DFT results

Task: estimate the rev-vdW-DF2 on r²SCAN+rVV10 geometries result for Sb on free-standing graphene with a quadruple vacancy formed by removing one C and its three nearest neighbours (remark: the same calculation in r2SCAN+rVV10 missed its lab check).
Answer: −ΔE_ads at the most stable site, relative to the free atom 2.30 eV, transition-state energy for penetration relative to the free atom -0.25 eV, lowest-energy-site energy with respect to an adatom on the pristine monolayer -2.12 eV and ETS for penetration vs. adatom on the pristine sheet -0.07 eV

Q: What does rev-vdW-DF2//r²SCAN+rVV10 give for the reaction SiH2Cl2(g) → SiHCl2* + H* (dissociative adsorption) at the two atoms of one dimer (bare Si and bare Si) on clean (001)-oriented Si₀.₅Ge₀.₅ surface with a 2×1 surface unit cell (in-plane supercell area 2.46 nm²) (remark: not checked against measurements; one random arrangement of the alloy)?
A: The E_ads before reaction (negative = bound) is -0.37 eV and the reaction energy from separated reactants to product is -2.08 eV.

Q: What does r²SCAN give for a vacancy of O in monoclinic ZrO2 (P21/c) (charge +2, on the O site with 3 Zr at 2.05 to 2.16 Å) (remark: such values missed their lab check, which had only other elements)?
A: The initial-state ΔEB(Zr 3d), defective minus perfect crystal, for a single atom 2.3 Å from the defect centre (lower signed value of 2 site types there) is 0.38 eV, the initial-state ΔEB(Zr 3d) w.r.t. perfect crystal (avg. of 2 atoms at r = 2.3 Å from defect center, higher-valued of 2 site types at this r) is 0.46 eV, the initial-state Zr 3d BE shift vs. pristine bulk (one atom, 3.6 Å from defect center) is 0.37 eV, the initial-state Zr 3d BE shift vs. pristine bulk (one atom, 4.3 Å from defect center) is 0.53 eV and the initial-state Zr 3d BE shift vs. pristine bulk (one atom, 4.6 Å from defect center) is 0.53 eV.

Task: estimate the ωB97M-V/SMD//B3LYP-D4 result for the aqueous cleavage of the Ge-F bond of Ge(OH)3-F by H2O2 (keeping its O-O bond) (3 additional explicit H₂O, etchant at 1 mol L⁻¹, associative reaction path) (remark: this method missed its lab check).
Answer: G_rel of the reactant complex (RC) at 25 °C, with the infinitely separated reactants set to zero 18.1 kJ/mol, ΔG‡(TS1) vs. separated reactants (Ge–O formation, 25 °C) 33.2 kJ/mol, ΔG(INT1, adduct) at 25 °C relative to separated reactants 23.8 kJ/mol, second-intermediate free energy referenced to the free reactants (adduct, 25 °C) 28.0 kJ/mol, ΔG of TS3 vs. separated reactants (Ge-F bond breaking, 2 H transfers, 25 °C) 51.6 kJ/mol and product-complex free energy at 25 °C, referenced to the free reactants 41.3 kJ/mol

Task: estimate the rev-vdW-DF2 result for 2L WS₂ (3R, AbA/BcB) (anion sites in capitals, lowest plane first, at a biaxial strain of -4%) (remark: not checked against measurements; sensitive to the choice of valence shells).
Answer: vertical distance between the nearest atomic planes of adjacent layers 3.101 Å

Task: estimate the r²SCAN+rVV10//rev-vdW-DF2 result for CH₃I adspecies on the Si termination of TaSi₂(101̄2) (remark: the same calculation in rev-vdW-DF2 missed its lab check on binding energies).
Answer: Gibbs adsorption energy within the harmonic approximation at 200 °C and 10 Pa 0.48 eV, Gibbs adsorption energy within the harmonic approximation at 300 °C and 10 Pa 0.71 eV and Gibbs adsorption energy within the harmonic approximation at 400 °C and 10 Pa 0.92 eV

Q: What does r²SCAN-D4//ωB97X-D3(BJ) give for the gas-phase ion-pair formation e⁻ + Co(NH2) → Co⁺ + NH2⁻ + e⁻ (remark: not checked against measurements)?
A: The thermochemical onset at 0 K is 10.22 eV.

Task: estimate the r²SCAN result for a Zn atom (bonded to 4 O; 3.15 Å from the defect) at interstitial H (charge -1; as a hydroxyl; nearest metals Ga at 2.4 Å, Zn at 2.5 Å, Zn at 2.6 Å, In at 2.7 Å and In at 2.8 Å) in melt-quenched amorphous InGaZnO₄ (quench rate 3 K/ps) (remark: not checked against measurements; a learned potential made the glass; metals trap two of the electrons, and in HSE06 such forms are almost never as stable as charge +1; includes a lasting rearrangement of the glass; without the cell's charged background, about 0.2 eV higher per unit of positive charge; with the core hole its sign may differ).
Answer: initial-state Zn 1s core-level shift (CLS) from the mean Zn binding energy in the defect-free film 0.14 eV and Zn 1s binding energy shift in the initial-state approximation, relative to the same atom without the defect 0.06 eV

Q: What does r²SCAN give for an O atom (bonded to 2 In and 2 Zn; 3.60 Å from the defect) at interstitial H (charge +1; as a hydroxyl; nearest metals Zn at 2.5 Å, Zn at 2.6 Å, In at 2.8 Å, Zn at 2.9 Å and Zn at 3.0 Å) in amorphous In-Ga-Zn oxide (In:Ga:Zn = 2:1:2) (remark: not checked against measurements; a learned potential made the glass; without the cell's charged background, about 0.2 eV higher per unit of positive charge; with the core hole its sign may differ)?
A: The initial-state O 1s core-level shift (CLS) from the mean O binding energy in the defect-free film is 0.20 eV and the O 1s binding energy shift in the initial-state approximation, relative to the same atom without the defect is 0.06 eV.

Q: What does HISS give for an O vacancy near the (112̄0)-oriented 4H-SiC/SiO₂ interface (z = 2.2 Å into a-SiO₂ (z = 0 at interface 2), bonding neighbors: 2 Si) (remark: one site in one model; one charge is only metastable; not converged with the cell's size; the same calculation in HSE06 missed its lab check)?
A: The +2/0 CTL referenced to the 4H-SiC VBM is -0.10 eV.

Task: estimate the ωB97M-V/SMD//B3LYP-D4 result for the third intermediate in the aqueous cleavage of the Si-O bond of Si(OSiH3)2F-OSiH3 (a cluster model of SiO2) by water (helped by NH4⁺) (3 further explicit waters, etchant at 1 mol/L, associative path; at this point: adduct).
Answer: Wiberg bond index of the Si–O bond to the leaving group 0.34, IAO partial charge of the central Si 1.92 e and leaving-oxygen IAO charge -0.85 e

Task: estimate the r²SCAN+rVV10 result for the removal of one surface atom as MoCl4(g) on clean Mo(100) surface after uptake of 15.2 Cl atoms/nm² (0.79 nm² slab cell) (remark: not checked against measurements; a rebuilt layer, which a real surface needn't reach; an upper bound; r2SCAN+rVV10's magnetism here may be an artefact).
Answer: lowest-energy removal cost among the sites examined, any ligands taken off the surface 0.60 eV

Q: What does PBEsol on HSE06 geometries give for a missing Si atom adjacent to interstitial H in alpha-quartz SiO₂ (charge 0, spin 1/2, about C1 symmetry, nucleus: Si with 4 O at 1.61 to 1.62 Å, 3.11 Å from the atom with the most spin) (remark: the isotropic part lacks core polarization)?
A: The Fermi-contact hyperfine coupling a for silicon-29 is 0.26 MHz and the ²⁹Si anisotropic hyperfine parameter b (with A∥ = a + 2b) is -0.41 MHz.

Task: estimate the ωB97M-V/SMD//B3LYP-D4 result for the reaction of NH₂OH, via its O atom, with the WO₃ cluster model WO₂(OH)-OWO₂OH that breaks the W–O bond in aqueous solution (explicit solvation by 3 extra H2O, etchant conc. 1 M, alternate mechanism to the lowest found, via initial addition of the new ligand to the metal) (remark: this method missed its lab check; the metal has fewer neighbors than in many solids, so may react far more easily than its film; the metal may hold too few waters; ωB97M-V's barriers on metals are below measured ones; forms with a further bridge, which can be much lower, were left out).
Answer: Gibbs free energy barrier at 25 °C (largest rise from the reactants or any preceding minimum) 82.9 kJ/mol

Task: estimate the r²SCAN+rVV10 with HSE06 band edges result for As on Mo's site in 2H-MoTe2 (P63/mmc) (remark: a charge may not be stable; this method missed its lab check).
Answer: E(-1/-2) - E_VBM 1.09 eV and E_CBM - E(-1/-2) 0.10 eV

Task: estimate the HSE06 on r²SCAN geometries result for an In atom (bonded to 6 O; to 5 O without the defect; 2.95 Å from the defect) at interstitial H (charge -1; as a hydroxyl; nearest metals Zn at 2.5 Å, In at 2.6 Å, In at 2.7 Å, Zn at 2.8 Å and In at 2.8 Å) in indium zinc oxide (amorphous, 1 In per 1 Zn) (remark: such values missed their lab check, which had only other elements; a learned potential made the glass; it may ionize in a larger cell; metals trap two of the electrons, and in HSE06 such forms are almost never as stable as charge +1; includes a lasting rearrangement of the glass).
Answer: ¹¹⁵In C_Q -287 MHz